DFT results

- step CH3CH(CH3)OH* → CH3C(CH3)OH* + H* on DMBD-precovered Ru(0001) (1.3 DMBD/nm²), 1.59 nm² cell, dmbd: 2,3-dimethylbutadiene: harmonic transition-state theory on optB88-vdW//rev-vdW-DF2 (remark: the same calculation in rev-vdW-DF2 missed its lab check on clean surfaces' barriers; any barrier to entering the layer is left out; may be too fast, as any rise to the separated fragments isn't counted) log10 of the reactive uptake coefficient at 300 °C, excluding site blocking by the layer -2.9